Relaxed structures from a DFT study of interstitial H in amorphous In-Ga-Sn oxide (In:Ga:Sn = 4:1:1)

They can include metastable forms and reference structures, such as a clean host or a free molecule. Learned potentials proposed many of the starting structures, and made any amorphous part.

A periodic cell (Ga10HIn40O95Sn10, charge +1), relaxed in r2SCAN:
156
Lattice="12.4992 0 0 0 12.4992 0 0 0 12.4992" pbc="T T T"
O 0.125 0.601 0.048
In 5.91 10.061 0.049
O 7.405 4.737 0.114
Sn 3.7 0.225 0.317
O 12.172 7.222 0.294
O 7.642 11.135 0.532
In 7.257 0.873 0.841
In 10.203 7.896 0.825
O 2.782 11.003 0.814
In 3.752 6.685 0.921
O 10.268 11.257 0.99
O 4.809 4.827 1.061
In 12.248 10.886 1.248
O 1.446 3.373 1.378
O 2.292 8.332 1.362
O 5.371 0.113 1.495
O 11.153 2.173 1.677
O 6.893 6.92 1.673
Sn 0.6 1.474 1.823
In 3.837 3.091 1.777
In 10.503 4.284 1.827
O 9.571 6.155 1.811
O 2.712 1.177 1.99
O 8.672 3.264 1.97
O 8.864 8.828 2.145
O 5.274 9.762 2.145
In 6.976 4.541 2.173
In 0.662 7.311 2.214
Sn 8.758 10.874 2.278
O 11.788 9.054 2.351
O 8.33 0.381 2.53
O 12.242 5.209 2.621
O 2.184 5.79 2.606
In 3.113 9.907 2.573
O 5.801 2.914 2.693
O 0.4 12.109 2.735
Ga 5.952 8.158 2.774
O 4.42 7.193 2.934
Ga 8.515 7.088 3.101
Ga 1.286 4.112 3.206
In 9.454 1.91 3.361
In 5.557 11.767 3.459
O 3.11 3.54 3.74
O 3.437 11.701 3.745
O 0.782 2.24 3.754
O 7.328 10.723 3.762
O 7.773 5.444 3.94
O 10.114 10.819 3.908
In 3.64 5.645 4.116
O 10.006 7.243 4.232
O 7.058 7.911 4.214
In 2.731 1.246 4.251
O 10.524 3.811 4.283
O 0.137 7.512 4.328
Sn 11.021 8.965 4.292
O 2.377 9.307 4.359
In 11.544 5.743 4.586
O 5.335 0.932 4.67
O 10.805 1.017 4.665
In 12.062 11.932 4.651
In 6.002 2.895 4.798
O 8.101 2.609 4.917
O 5.354 4.939 5.068
O 0.698 4.429 5.188
Ga 6.49 6.426 5.237
In 11.901 2.602 5.543
In 8.971 4.6 5.548
In 8.488 10.864 5.478
O 12.276 10.04 5.56
O 1.345 0.044 5.652
In 2.746 10.927 5.689
In 1.562 8.028 5.752
O 4.966 11.017 5.837
O 2.664 6.209 5.944
O 9.781 9.242 5.995
O 3.372 1.582 6.235
O 5.193 7.42 6.281
O 10.715 5.521 6.448
O 7.847 6.263 6.516
O 7.625 12.463 6.492
Sn 5.089 0.412 6.671
Ga 1.595 4.56 6.808
In 8.437 1.843 6.902
O 5.977 2.233 6.96
O 2.877 9.218 7.007
In 5.203 9.343 7.04
O 10.602 1.99 7.147
O 7.32 9.829 7.087
In 8.451 8.091 7.162
O 0.927 2.699 7.31
O 8.243 3.824 7.312
Ga 4.164 6.194 7.293
O 0.282 7.929 7.444
Ga 2.072 1.031 7.562
In 11.317 9.759 7.589
O 10.206 11.567 7.679
O 3.272 11.943 7.719
O 3.146 4.581 7.795
O 5.612 5.201 7.958
In 11.305 6.432 8.184
In 4.803 3.281 8.349
O 0.573 5.07 8.379
In 7.787 11.557 8.428
Sn 7.532 5.276 8.484
O 10.029 8.273 8.526
O 0.572 0.324 8.607
Sn 11.005 0.69 8.641
O 5.77 12.362 8.585
In 1.891 8.831 8.781
O 3.316 1.806 8.896
O 3.594 7.092 8.899
O 8.665 1.061 8.98
Ga 0.304 3.293 9.036
O 7.245 7.369 8.974
O 9.421 5.555 9.083
O 5.026 9.665 9.101
O 12.452 9.79 9.389
Sn 4.166 11.513 9.547
O 6.869 3.681 9.718
O 11.417 2.403 9.817
In 2.588 5.463 9.866
In 5.349 7.84 10.135
O 2.513 10.474 10.074
O 8.33 10.499 10.054
O 11.657 6.593 10.243
O 4.05 3.913 10.261
In 8.711 8.411 10.255
Sn 8.026 2.198 10.506
O 1.429 3.547 10.538
In 0.728 11.809 10.535
O 11.099 12.287 10.48
O 1.611 7.894 10.62
Ga 2.928 2.322 10.658
In 10.165 5.258 10.974
Sn 12.181 8.398 10.989
O 2.554 0.444 11.055
O 5.756 6.151 11.256
O 9.298 3.402 11.4
O 4.907 11.59 11.449
O 10.347 9.147 11.545
In 9.504 11.305 11.548
In 5.569 4.05 11.637
O 6.987 8.534 11.585
O 8.977 6.833 11.725
O 6.53 2.078 11.821
O 8.959 0.867 11.852
In 10.926 1.886 11.951
O 2.531 5.755 11.961
In 2.518 9.365 11.956
O 0.466 10.114 11.991
O 4.391 8.459 12.074
O 3.91 2.234 12.316
O 11.43 4.244 12.343
Ga 7.186 6.732 12.325
H 8.19 4.184 12.356
In 0.851 4.791 12.456

A periodic cell (Ga10HIn40O95Sn10, charge +1), relaxed in r2SCAN:
156
Lattice="12.4992 0 0 0 12.4992 0 0 0 12.4992" pbc="T T T"
O 0.173 0.62 0.002
In 5.951 10.071 0.039
O 7.417 4.767 0.098
Sn 3.769 0.209 0.286
O 12.199 7.172 0.286
O 7.732 10.968 0.527
In 10.218 7.849 0.811
O 2.822 11.002 0.787
In 3.792 6.694 0.884
O 10.303 11.309 1.011
O 4.847 4.822 1.087
In 7.214 1.362 1.156
In 12.257 10.854 1.238
O 2.311 8.322 1.344
O 1.474 3.362 1.35
O 5.451 0.107 1.459
O 11.165 2.146 1.671
In 3.825 3.084 1.722
O 6.92 6.949 1.652
Sn 0.633 1.456 1.791
In 10.493 4.233 1.8
O 9.567 6.1 1.798
O 8.613 3.163 1.93
O 2.749 1.157 1.957
In 6.962 4.594 2.147
O 5.284 9.76 2.143
In 0.691 7.3 2.209
O 8.98 8.798 2.217
O 11.826 9.035 2.342
Sn 8.771 10.872 2.264
O 5.906 2.801 2.541
O 8.329 0.37 2.578
O 12.253 5.169 2.582
O 2.193 5.769 2.6
In 3.119 9.906 2.552
O 0.435 12.092 2.705
Ga 5.966 8.16 2.774
O 4.44 7.178 2.909
Ga 8.544 7.073 3.102
Ga 1.309 4.085 3.185
In 9.525 1.869 3.377
In 5.586 11.739 3.417
O 0.819 2.221 3.723
O 3.167 3.516 3.7
O 3.461 11.685 3.728
O 7.349 10.685 3.758
O 7.805 5.414 3.909
O 10.138 10.82 3.904
In 3.652 5.638 4.097
In 2.759 1.223 4.218
O 10.536 3.772 4.235
O 10.028 7.189 4.246
O 7.074 7.879 4.205
O 0.145 7.481 4.308
Sn 11.006 8.939 4.261
O 2.384 9.298 4.339
O 5.353 0.918 4.624
In 11.571 5.704 4.553
In 12.097 11.887 4.624
O 10.868 0.99 4.676
In 6.046 2.859 4.729
O 8.132 2.581 4.899
O 5.403 4.896 4.957
O 0.728 4.398 5.16
Ga 6.507 6.396 5.226
In 8.999 4.575 5.529
O 12.281 9.994 5.541
In 8.507 10.863 5.476
O 1.357 0.021 5.639
In 11.927 2.581 5.553
In 1.558 8.021 5.731
In 2.764 10.911 5.676
O 4.976 11.006 5.826
O 2.677 6.201 5.922
O 9.775 9.219 5.972
O 3.386 1.552 6.205
O 5.205 7.393 6.257
O 10.77 5.432 6.428
O 7.875 6.245 6.489
O 7.617 12.451 6.49
Sn 5.105 0.402 6.643
Ga 1.605 4.548 6.791
In 8.425 1.83 6.913
O 5.988 2.224 6.916
O 2.885 9.192 6.988
In 5.205 9.325 7.026
O 10.59 1.971 7.143
O 7.319 9.82 7.081
In 8.444 8.081 7.154
O 0.93 2.681 7.288
O 8.245 3.812 7.284
Ga 4.164 6.189 7.289
O 0.289 7.905 7.431
Ga 2.074 1.006 7.536
In 11.318 9.743 7.57
O 10.212 11.552 7.655
O 3.254 11.922 7.704
O 3.156 4.572 7.772
O 5.63 5.18 7.898
In 11.313 6.408 8.157
In 4.815 3.268 8.315
O 0.586 5.052 8.363
In 7.757 11.547 8.434
Sn 7.545 5.255 8.464
O 10.035 8.255 8.505
O 0.566 0.321 8.607
Sn 10.992 0.672 8.64
O 5.75 12.368 8.572
In 1.894 8.81 8.766
O 3.315 1.81 8.852
O 3.603 7.075 8.892
O 8.642 1.044 8.997
Ga 0.31 3.273 9.024
O 9.438 5.537 9.05
O 7.256 7.343 8.961
O 5.022 9.668 9.08
O 12.453 9.773 9.374
Sn 4.14 11.524 9.54
O 6.875 3.659 9.698
O 11.409 2.401 9.799
In 2.581 5.447 9.86
O 8.357 10.499 10.042
In 5.358 7.851 10.119
O 2.506 10.446 10.055
O 4.058 3.906 10.229
O 11.669 6.582 10.222
In 8.739 8.419 10.247
Sn 8.014 2.171 10.547
O 1.438 3.53 10.518
In 0.724 11.8 10.528
O 11.075 12.288 10.492
Ga 2.934 2.308 10.62
O 1.619 7.87 10.611
In 10.182 5.242 10.942
O 2.625 0.4 10.985
Sn 12.19 8.387 10.976
O 5.724 6.164 11.27
O 9.279 3.422 11.392
O 4.936 11.563 11.421
O 6.99 8.518 11.536
In 5.572 4.073 11.604
O 10.369 9.133 11.564
In 9.433 11.342 11.602
O 8.995 6.823 11.704
O 8.944 0.909 11.918
In 10.931 1.854 11.925
O 6.519 2.145 11.868
In 2.537 9.36 11.937
O 2.557 5.721 11.966
O 0.485 10.101 11.979
O 4.412 8.466 12.067
O 3.905 2.221 12.279
H 8.201 4.221 12.305
O 11.435 4.214 12.324
Ga 7.196 6.741 12.297
In 0.836 4.828 12.478

A periodic cell (Ga10HIn40O95Sn10, charge +1), relaxed in HSE06:
156
Lattice="12.4992 0 0 0 12.4992 0 0 0 12.4992" pbc="T T T"
O 0.118 0.655 0.023
In 5.896 10.018 0.028
O 7.413 4.707 0.124
Sn 3.699 0.203 0.31
O 12.132 7.333 0.298
O 7.627 11.098 0.51
In 7.263 0.776 0.747
In 10.165 7.898 0.782
O 2.833 10.968 0.81
In 3.699 6.642 0.921
O 10.264 11.21 0.945
O 4.764 4.799 1
In 12.231 10.842 1.251
O 1.449 3.348 1.375
O 2.288 8.315 1.358
O 5.374 0.123 1.475
O 6.907 6.888 1.65
O 11.166 2.2 1.657
Sn 0.591 1.468 1.805
In 3.871 3.062 1.781
In 10.54 4.309 1.815
O 9.585 6.166 1.796
O 2.707 1.161 1.979
O 8.727 3.313 1.999
O 8.868 8.827 2.119
O 5.279 9.719 2.115
In 7.025 4.54 2.187
In 0.644 7.3 2.196
Sn 8.764 10.868 2.246
O 8.371 0.386 2.438
O 11.831 9.076 2.397
O 12.251 5.213 2.644
O 2.185 5.788 2.596
In 3.135 9.873 2.569
O 5.802 2.979 2.729
Ga 5.953 8.114 2.738
O 0.368 12.112 2.692
O 4.432 7.141 2.908
Ga 8.541 7.091 3.096
Ga 1.295 4.108 3.188
In 9.456 1.907 3.334
In 5.559 11.784 3.427
O 0.786 2.232 3.732
O 3.104 3.532 3.714
O 7.326 10.753 3.714
O 3.465 11.682 3.727
O 7.8 5.451 3.945
O 10.096 10.8 3.883
In 3.652 5.613 4.103
In 2.687 1.201 4.227
O 10.036 7.252 4.21
O 7.056 7.895 4.181
O 10.548 3.819 4.317
O 0.158 7.505 4.33
Sn 11.035 8.965 4.293
O 2.413 9.293 4.363
O 10.822 1.019 4.622
In 11.569 5.746 4.604
In 12.052 11.92 4.614
O 5.411 0.905 4.684
In 6.031 2.879 4.814
O 8.124 2.596 4.908
O 5.371 4.932 5.059
O 0.71 4.41 5.196
Ga 6.504 6.418 5.226
In 8.463 10.825 5.434
In 11.913 2.591 5.513
In 8.991 4.605 5.543
O 12.251 10.049 5.55
O 1.347 12.489 5.585
In 1.591 8.006 5.745
In 2.761 10.911 5.678
O 4.96 11.002 5.846
O 2.691 6.191 5.932
O 9.774 9.244 5.98
O 3.367 1.509 6.193
O 5.212 7.411 6.28
O 10.71 5.57 6.445
O 7.856 6.26 6.509
O 7.718 12.446 6.478
Sn 5.085 0.393 6.66
Ga 1.611 4.538 6.809
In 8.503 1.83 6.875
O 5.958 2.208 6.956
O 2.871 9.211 7.01
In 5.219 9.328 7.023
O 10.653 1.957 7.13
In 8.463 8.082 7.149
O 7.327 9.811 7.061
O 0.963 2.678 7.304
O 8.246 3.807 7.28
Ga 4.188 6.178 7.282
O 0.297 7.927 7.426
Ga 2.115 1.026 7.586
In 11.317 9.748 7.579
O 10.253 11.559 7.712
O 3.293 11.93 7.729
O 3.168 4.563 7.788
O 5.637 5.184 7.949
In 11.325 6.435 8.184
In 4.841 3.276 8.351
O 0.583 5.043 8.374
In 7.837 11.555 8.395
Sn 7.558 5.261 8.466
O 10.029 8.265 8.504
O 5.796 12.298 8.54
O 0.61 0.327 8.611
Sn 11.051 0.676 8.635
In 1.873 8.847 8.774
O 3.364 1.792 8.888
O 3.617 7.054 8.896
O 8.682 1.07 8.957
Ga 0.324 3.267 9.014
O 7.269 7.346 8.96
O 9.44 5.518 9.071
O 5.036 9.609 9.079
O 12.455 9.781 9.373
Sn 4.216 11.443 9.516
O 6.909 3.675 9.702
O 11.444 2.384 9.803
In 2.644 5.424 9.841
O 8.342 10.495 10.024
In 5.355 7.797 10.125
O 2.536 10.477 10.07
O 11.648 6.619 10.231
In 8.704 8.407 10.23
O 4.084 3.879 10.261
Sn 8.064 2.202 10.479
O 1.47 3.501 10.51
In 0.755 11.817 10.539
O 11.136 12.275 10.462
O 1.604 7.932 10.61
Ga 2.972 2.281 10.652
In 10.177 5.264 10.96
Sn 12.182 8.415 10.982
O 2.541 0.45 11.091
O 5.806 6.11 11.209
O 9.338 3.386 11.387
O 4.911 11.564 11.426
O 10.335 9.144 11.499
In 9.545 11.287 11.494
In 5.597 4.028 11.634
O 6.978 8.513 11.561
O 8.973 6.824 11.699
O 8.982 0.839 11.803
O 6.575 2.061 11.787
In 10.924 1.879 11.944
O 2.489 5.764 11.911
In 2.523 9.35 11.949
O 0.476 10.144 11.982
O 4.381 8.415 12.051
O 3.94 2.201 12.322
O 11.452 4.295 12.333
Ga 7.19 6.709 12.305
H 8.197 4.161 12.377
In 0.912 4.642 12.37

A periodic cell (Ga10HIn40O95Sn10, charge +1), relaxed in r2SCAN:
156
Lattice="12.4992 0 0 0 12.4992 0 0 0 12.4992" pbc="T T T"
O 7.444 4.859 0.03
In 5.954 10.016 0.065
Sn 3.805 0.185 0.274
O 12.163 7.213 0.296
O 7.785 10.787 0.58
In 10.201 7.882 0.828
O 2.833 10.986 0.754
O 4.814 4.87 0.954
In 3.665 6.666 0.988
O 10.322 11.338 1.042
In 7.255 1.397 1.169
In 12.283 10.871 1.212
O 1.472 3.366 1.323
O 5.495 0.104 1.443
O 2.287 8.342 1.373
O 6.977 7.09 1.611
O 11.185 2.122 1.65
In 3.838 3.113 1.669
Sn 0.648 1.45 1.772
In 10.503 4.224 1.825
O 9.577 6.11 1.823
O 2.769 1.161 1.945
O 8.65 3.128 1.951
In 7.057 4.616 2.018
O 5.246 9.752 2.141
In 0.65 7.294 2.208
Sn 8.804 10.895 2.31
O 9.175 8.811 2.426
O 11.885 9.079 2.362
O 5.914 2.877 2.494
O 8.318 0.383 2.627
O 12.25 5.162 2.622
O 2.19 5.787 2.592
In 3.083 9.96 2.558
O 0.472 12.088 2.7
Ga 5.958 8.161 2.777
O 4.466 7.134 2.944
Ga 8.54 7.049 3.135
Ga 1.301 4.08 3.157
In 9.538 1.875 3.424
In 5.611 11.747 3.397
O 0.825 2.231 3.705
O 3.172 3.529 3.659
O 3.495 11.715 3.736
O 7.356 10.672 3.767
O 7.745 5.388 3.872
O 10.15 10.884 3.942
In 3.618 5.638 4.132
In 2.756 1.231 4.198
O 7.066 7.87 4.216
Sn 10.928 8.921 4.201
O 10.525 3.779 4.272
O 9.994 7.107 4.348
O 0.112 7.47 4.3
O 2.397 9.337 4.35
O 5.457 0.94 4.598
In 11.582 5.688 4.619
In 12.113 11.863 4.611
O 10.899 0.994 4.694
In 6.04 2.913 4.667
O 8.131 2.674 4.988
O 5.352 4.897 5.008
O 0.736 4.389 5.171
Ga 6.47 6.387 5.227
In 8.971 4.634 5.531
O 12.262 9.955 5.516
In 8.511 10.893 5.496
O 1.368 0.036 5.622
In 11.934 2.58 5.578
In 1.51 8.075 5.713
In 2.794 10.938 5.705
O 4.984 11.027 5.84
O 2.633 6.227 5.937
O 9.756 9.22 5.927
O 3.446 1.508 6.182
O 5.179 7.405 6.252
O 10.767 5.358 6.52
O 7.833 6.189 6.483
O 7.554 12.467 6.493
Sn 5.202 0.429 6.604
Ga 1.611 4.578 6.796
O 6.051 2.284 6.902
In 8.378 1.829 6.95
O 2.875 9.188 6.986
In 5.225 9.333 7.023
In 8.446 8.052 7.064
O 7.336 9.841 7.053
O 10.548 1.985 7.161
O 0.955 2.665 7.266
Ga 4.142 6.206 7.283
O 0.272 7.89 7.432
Ga 2.087 0.983 7.512
O 8.441 3.855 7.51
In 11.313 9.73 7.534
O 10.197 11.54 7.617
O 3.206 11.906 7.73
O 3.162 4.588 7.779
O 5.628 5.17 7.832
H 9.254 4.037 8.016
In 11.31 6.416 8.208
In 4.83 3.264 8.324
O 0.597 5.05 8.378
O 10.032 8.236 8.459
In 7.696 11.529 8.451
O 0.557 0.225 8.55
Sn 11.003 0.642 8.618
O 5.715 12.421 8.58
O 3.286 1.866 8.824
Sn 7.313 5.438 8.802
O 7.24 7.56 8.816
In 1.872 8.809 8.754
O 3.616 7.088 8.899
O 8.606 0.993 8.994
Ga 0.372 3.26 9.009
O 5.03 9.723 9.062
O 9.266 5.577 9.163
O 12.423 9.763 9.366
O 6.811 3.526 9.636
Sn 4.099 11.551 9.553
O 11.558 2.297 9.765
In 2.592 5.464 9.874
In 5.342 7.907 10.088
O 2.512 10.389 10.072
O 8.324 10.507 10.063
In 8.735 8.449 10.202
O 4.082 3.937 10.261
O 11.572 6.541 10.266
O 1.462 3.536 10.532
In 0.722 11.756 10.493
O 11.046 12.286 10.503
Sn 7.976 2.103 10.568
Ga 2.969 2.317 10.611
O 6.18 6.041 10.645
O 1.573 7.83 10.575
O 2.701 0.353 10.898
Sn 12.156 8.364 10.974
O 9.473 3.215 11.095
In 10.022 5.203 11.063
O 4.958 11.499 11.432
O 6.934 8.474 11.502
In 5.678 4.113 11.57
O 10.359 9.179 11.566
In 9.425 11.305 11.634
O 9.036 6.928 11.717
In 10.922 1.777 11.884
O 6.497 2.149 11.899
In 2.534 9.295 11.932
O 8.863 0.842 11.984
O 2.492 5.749 11.971
O 4.384 8.292 12.046
O 0.494 10.076 11.964
Ga 7.242 6.705 12.247
O 3.884 2.177 12.267
O 11.377 4.241 12.362
In 0.801 4.769 12.403
O 0.21 0.583 12.481

A periodic cell (Ga10HIn40O95Sn10, charge +1), relaxed in HSE06:
156
Lattice="12.4992 0 0 0 12.4992 0 0 0 12.4992" pbc="T T T"
O 7.381 4.841 0.042
In 5.958 10.026 0.056
Sn 3.811 0.167 0.273
O 12.077 7.392 0.331
O 7.764 10.844 0.574
In 10.099 7.861 0.772
O 2.875 10.966 0.78
O 4.694 4.846 0.9
In 3.591 6.641 0.957
O 10.318 11.316 1.029
In 7.286 1.381 1.142
O 1.488 3.341 1.347
In 12.242 10.777 1.272
O 5.497 0.14 1.433
O 2.243 8.338 1.387
O 11.214 2.158 1.623
O 6.943 7.037 1.592
In 3.87 3.078 1.694
Sn 0.649 1.444 1.756
In 10.539 4.244 1.791
O 9.532 6.088 1.803
O 2.768 1.144 1.953
O 8.704 3.136 1.953
In 7.16 4.622 2.038
O 5.251 9.732 2.113
In 0.601 7.282 2.214
O 9.094 8.81 2.315
Sn 8.801 10.888 2.295
O 5.95 2.928 2.491
O 11.921 9.103 2.494
O 8.362 0.394 2.593
O 2.163 5.786 2.598
In 3.101 9.919 2.581
O 12.234 5.171 2.658
Ga 5.935 8.12 2.73
O 0.428 12.097 2.657
O 4.42 7.138 2.909
Ga 8.552 7.078 3.134
Ga 1.304 4.08 3.161
In 9.542 1.894 3.429
In 5.605 11.762 3.35
O 0.833 2.224 3.694
O 3.173 3.525 3.658
O 7.342 10.703 3.739
O 3.526 11.694 3.74
O 7.792 5.405 3.889
O 10.118 10.839 3.942
In 3.633 5.624 4.101
In 2.72 1.181 4.192
O 7.045 7.865 4.172
O 10.541 3.782 4.337
O 10.034 7.158 4.29
Sn 10.98 8.933 4.29
O 0.142 7.46 4.355
O 2.385 9.364 4.385
O 5.558 0.929 4.582
In 11.59 5.693 4.641
In 12.106 11.861 4.583
O 10.914 0.994 4.655
In 6.073 2.921 4.652
O 8.149 2.681 4.988
O 5.377 4.908 4.971
O 0.737 4.376 5.186
Ga 6.484 6.401 5.225
In 8.457 10.845 5.473
O 1.359 0.009 5.578
In 11.951 2.559 5.558
In 8.983 4.649 5.556
O 12.229 10.004 5.569
In 1.564 8.046 5.737
In 2.805 10.943 5.743
O 2.671 6.201 5.924
O 4.97 11.022 5.889
O 9.74 9.226 5.961
O 3.48 1.37 6.158
O 5.198 7.411 6.27
O 10.757 5.456 6.528
O 7.845 6.219 6.469
O 7.594 12.465 6.494
Sn 5.29 0.421 6.557
Ga 1.635 4.552 6.793
In 8.425 1.834 6.94
O 6.064 2.283 6.883
O 2.877 9.164 7.013
O 10.58 1.944 7.137
In 8.444 8.05 7.104
In 5.223 9.329 7.054
O 7.331 9.837 7.067
O 0.993 2.639 7.252
Ga 4.164 6.198 7.281
O 0.29 7.919 7.442
Ga 2.127 0.96 7.541
O 8.448 3.85 7.485
In 11.282 9.759 7.573
O 10.181 11.555 7.706
O 3.193 4.56 7.761
O 5.651 5.163 7.832
O 3.08 11.825 7.797
H 9.211 4.1 8.037
In 11.357 6.459 8.207
In 4.875 3.254 8.319
O 0.626 5.021 8.383
In 7.726 11.554 8.449
O 10.019 8.248 8.48
O 5.694 12.359 8.526
O 0.554 0.299 8.617
Sn 11.008 0.659 8.643
O 3.358 1.833 8.803
O 7.237 7.554 8.844
In 1.841 8.866 8.775
Sn 7.293 5.452 8.855
O 3.619 7.044 8.907
O 8.587 1.038 9
Ga 0.377 3.217 8.977
O 9.251 5.524 9.148
O 4.991 9.687 9.081
O 12.402 9.801 9.375
Sn 4.089 11.524 9.546
O 6.829 3.54 9.647
O 11.5 2.358 9.738
In 2.625 5.409 9.826
In 5.291 7.892 10.121
O 2.5 10.403 10.117
O 8.285 10.532 10.076
O 4.101 3.895 10.25
In 8.695 8.478 10.207
O 11.555 6.601 10.252
O 1.494 3.443 10.49
In 0.727 11.805 10.535
O 11.038 12.328 10.528
Sn 8.008 2.15 10.579
Ga 3.02 2.263 10.591
O 6.151 6.031 10.649
O 1.532 7.908 10.592
O 2.734 0.343 10.896
In 10.064 5.224 11.024
Sn 12.127 8.42 10.988
O 9.485 3.247 11.183
O 4.954 11.487 11.426
O 6.897 8.467 11.515
O 10.304 9.195 11.53
In 5.648 4.091 11.6
In 9.415 11.321 11.627
O 8.989 6.903 11.673
In 10.922 1.769 11.881
O 6.524 2.151 11.893
O 2.421 5.762 11.886
O 8.873 0.858 11.971
O 4.333 8.259 12.049
In 2.506 9.304 11.955
O 0.467 10.144 11.983
Ga 7.204 6.68 12.237
O 3.888 2.15 12.28
In 0.891 4.565 12.31
O 0.256 0.717 12.414
O 11.421 4.347 12.356

A periodic cell (Ga10HIn40O95Sn10, charge +1), relaxed in r2SCAN:
156
Lattice="12.4992 0 0 0 12.4992 0 0 0 12.4992" pbc="T T T"
O 7.428 4.907 0.005
O 0.156 0.86 0.087
In 0.709 5.111 0.29
Sn 3.704 0.22 0.39
O 12.252 7.216 0.361
O 7.775 10.956 0.485
In 3.912 6.762 0.653
In 10.232 7.879 0.805
O 2.708 11.044 0.866
O 10.354 11.339 1
O 4.816 4.861 1.122
In 7.169 1.417 1.185
O 2.361 8.315 1.238
In 12.321 10.894 1.232
O 1.46 3.45 1.434
O 5.443 0.077 1.462
O 11.12 2.199 1.744
In 3.77 3.161 1.714
O 6.982 7.091 1.66
In 10.432 4.266 1.817
O 9.565 6.145 1.791
Sn 0.573 1.59 1.938
O 8.594 3.157 1.907
O 2.706 1.216 2.028
In 7.006 4.623 2.02
O 5.306 9.806 2.099
Sn 8.798 10.91 2.229
In 0.787 7.456 2.314
O 9.102 8.851 2.27
O 11.923 9.128 2.387
O 5.9 2.836 2.507
In 3.188 9.807 2.515
O 8.307 0.383 2.565
O 12.231 5.201 2.556
O 0.372 12.186 2.7
O 2.121 5.843 2.758
O 4.43 7.248 2.801
Ga 5.974 8.217 2.764
Ga 8.522 7.106 3.082
Ga 1.318 4.157 3.294
In 9.503 1.879 3.368
In 5.578 11.715 3.418
O 3.198 3.564 3.731
O 7.352 10.669 3.692
O 3.445 11.622 3.676
O 0.839 2.281 3.84
O 7.767 5.439 3.86
O 10.135 10.861 3.903
In 3.727 5.7 4.044
In 2.848 1.254 4.212
O 10.505 3.814 4.225
O 9.997 7.21 4.24
O 7.056 7.923 4.219
Sn 10.985 8.964 4.245
O 2.359 9.17 4.267
O 0.1 7.512 4.361
In 11.528 5.739 4.546
O 5.217 0.962 4.561
In 12.047 11.907 4.605
O 10.864 1.036 4.673
In 6.017 2.896 4.676
O 8.095 2.604 4.868
O 5.401 4.924 4.995
O 0.688 4.457 5.193
Ga 6.502 6.428 5.218
In 8.482 10.824 5.419
In 8.96 4.6 5.497
O 12.274 10.035 5.535
O 1.395 12.476 5.533
In 11.878 2.646 5.565
In 2.784 10.813 5.565
O 5.016 10.982 5.729
In 1.583 7.928 5.752
O 2.723 6.123 5.951
O 9.785 9.221 5.958
O 3.351 1.609 6.265
O 5.199 7.378 6.286
O 10.722 5.474 6.428
O 7.669 12.447 6.394
O 7.862 6.251 6.482
Sn 5.07 0.386 6.588
Ga 1.675 4.511 6.776
In 8.385 1.837 6.88
O 5.988 2.189 6.882
O 2.899 9.162 6.935
In 5.236 9.337 7.01
O 10.553 1.994 7.129
O 7.347 9.789 7.056
Ga 1.887 0.812 7.226
O 0.954 2.605 7.225
In 8.484 8.06 7.153
O 8.252 3.819 7.265
Ga 4.19 6.109 7.308
O 0.323 7.878 7.447
In 11.338 9.731 7.531
O 3.25 11.912 7.549
O 10.171 11.522 7.676
O 3.207 4.425 7.801
O 5.645 5.136 7.943
In 11.339 6.373 8.186
O 0.592 5.002 8.307
O 0.489 0.163 8.365
In 4.928 3.171 8.416
In 7.878 11.524 8.354
O 5.846 12.219 8.39
Sn 7.568 5.255 8.451
O 10.058 8.27 8.506
Sn 10.934 0.682 8.611
In 1.99 8.776 8.753
O 3.564 7.004 8.893
O 8.649 1.039 8.976
Ga 0.381 3.226 8.961
O 7.239 7.334 8.982
O 4.937 9.684 9.043
O 9.431 5.596 9.07
O 3.842 1.346 9.295
O 12.486 9.732 9.326
Sn 4.189 11.696 9.437
O 6.897 3.645 9.684
O 11.574 2.279 9.758
In 2.615 5.327 9.906
O 8.355 10.526 10.049
O 2.533 10.596 9.955
In 5.349 7.906 10.095
In 8.745 8.456 10.242
In 0.663 11.631 10.24
O 4.137 3.853 10.279
O 11.678 6.572 10.266
O 1.575 3.427 10.354
O 11.123 12.255 10.453
Sn 8.031 2.163 10.562
O 1.67 7.974 10.644
Ga 3.005 2.249 10.701
In 10.075 5.275 11.013
Sn 12.222 8.38 10.979
O 9.483 3.327 11.079
O 2.151 0.549 11.315
O 5.453 6.305 11.44
O 4.785 11.655 11.409
O 6.975 8.534 11.504
In 5.676 4.141 11.623
O 10.42 9.157 11.559
In 9.48 11.37 11.586
O 9.008 6.925 11.716
O 8.992 0.922 11.92
In 10.933 1.986 11.892
O 6.534 2.154 11.87
In 2.546 9.523 11.888
O 0.474 10.162 11.935
H 1.108 0.818 11.989
O 2.477 5.694 11.988
O 4.418 8.679 11.996
Ga 7.178 6.769 12.308
O 3.923 2.171 12.35
O 11.411 4.269 12.361
In 5.961 10.167 12.471
